At the rVV10 level, MoTi2Se6 (C2/m) (on the lattice of MoSn2Se6) shows a mean distance to the nearest neighbour of 2.632 Å and a mean distance from the Ti site to its 6 nearest neighbours of 2.657 Å.
At the GGA-PBEsol level, O3-type sodium chromium disulfide (-3% biaxial strain in the (0001) plane, other dimensions held) shows a mean distance to the nearest neighbour of 2.462 Å, a shortest distance from Cr to its first shell of neighbours of 2.364 Å and a longest distance from Cr to its first shell of neighbours of 2.364 Å.
At the GGA-PBE level, Ta2C (P-31m) (on the lattice of W2C) shows a mean distance to the nearest neighbour of 2.120 Å and a mean distance from the Ta site to its 3 nearest neighbours of 2.122 Å.
According to GGA-PBEsol, PdNiAu2Sn4 (P-3m1) (+2.4% biaxial strain in the (0001) plane, other dimensions held) has a mean distance to the nearest neighbour of 2.691 Å, a shortest distance from Sn to its first shell of neighbours of 2.685 Å and a longest distance from Sn to its first shell of neighbours of 2.866 Å.
According to GGA-PBE, NbSiC2 (P3m1) (on the lattice of TiSiC2) has a mean distance to the nearest neighbour of 1.940 Å and a mean distance from the Nb site to its 4 nearest neighbours of 2.043 Å.
At the GGA-PBEsol level, Ga4SbAs3 (P-43m) (on the lattice of In4SbAs3) shows a mean distance to the nearest neighbour of 2.673 Å and a mean distance from the Ga site to its 4 nearest neighbours of 2.686 Å.
According to GGA-PBEsol, a two-dimensional crystal of VW2S3Se3 (on the lattice of NbW2S3Se3) has a mean distance to the nearest neighbour of 2.414 Å, a height between the outermost atoms of 3.375 Å and a mean distance from the V site to its 6 nearest neighbours of 2.419 Å.
At the GGA-PBEsol level, PtPd7Si4 (Pmm2) (on the lattice of PtNi7Si4) shows a mean distance to the nearest neighbour of 2.330 Å and a mean distance from the Pd site to its first shell of neighbours of 2.545 Å.
According to GGA-PBE, Ta2NbC3 (Pmc2_1) (on the lattice of Ta2NbN3) has a mean distance to the nearest neighbour of 2.128 Å and a mean distance from the C site to its 5 nearest neighbours of 2.167 Å.
According to GGA-PBE, Hf2TiWSi8 (C222) (+1.12% shear strain between [001] and [100]) has a mean distance to the nearest neighbour of 2.572 Å, a shortest distance from Ti to its first shell of neighbours of 2.626 Å and a longest distance from Ti to its first shell of neighbours of 2.885 Å.
According to GGA-PBEsol, C15 yttrium dialuminide (on the lattice of CaAl2) has a mean distance to the nearest neighbour of 2.972 Å and a mean distance from the Y site to its 16 nearest neighbours of 3.332 Å.
According to GGA-PBE, VMnN (I41md) (+4.5% uniaxial strain along [100], other dimensions held) (remark: doubtful) has a mean distance to the nearest neighbour of 1.928 Å, a shortest distance from Mn to its first shell of neighbours of 1.952 Å and a longest distance from Mn to its first shell of neighbours of 2.079 Å.